Calculations on the (10-1) surface of Ba2MnO3 in C2/c with DFT (r2SCAN) yield an ionization potential of 2.41 eV.
Calculations on the (102) surface of LiZn2AlSe4 in I-42m, tetragonal with DFT (r2SCAN) yield an ionization potential of 6.02 eV.
With DFT (r2SCAN), we obtain for the (010) surface of GaAl2P3 in Pmn21 an ionization potential of 5.99 eV.
With DFT (r2SCAN), we obtain for the (11-21) surface of LaCu3Se3 in P-31m, trigonal an ionization potential of 4.11 eV.